Simulation summary

1. CoPt4Ni2Cu in P4mm, #99: EAM (force field) G_VRH 58.37 GPa, VRH-averaged elastic modulus E 160.5 GPa, second-order elastic constant C11 306.6 GPa, second-order elastic constant C12 151.8 GPa, second-order elastic constant C13 194.2 GPa, second-order elastic constant C33 238.7 GPa
2. HgZnSeTe in Pmm2, #25: SevenNet-l3i5 (machine-learned potential) G_VRH 14.96 GPa, VRH-averaged elastic modulus E 40.09 GPa, ν (Hill average) 0.340, aggregate compressional wave velocity VP 3.069 km s⁻¹, polycrystalline transverse sound velocity 1.512 km s⁻¹, Debye temperature derived from elastic moduli 162.7 K
3. La2CrCu3P4 in P-4m2, #115: MACE-MPA-0 (machine-learned potential) G_VRH 33.71 GPa, VRH-averaged elastic modulus E 88.50 GPa, second-order elastic constant C11 109.7 GPa, second-order elastic constant C12 54.74 GPa, second-order elastic constant C13 63.51 GPa, second-order elastic constant C33 129.8 GPa
4. ScHfPd4Si2 in Amm2, #38: SevenNet-0 (machine-learned potential) G_VRH 35.37 GPa, VRH-averaged elastic modulus E 98.62 GPa, ν (Hill average) 0.394, aggregate compressional wave velocity VP 4.724 km s⁻¹, polycrystalline transverse sound velocity 1.976 km s⁻¹, Debye temperature derived from elastic moduli 263.2 K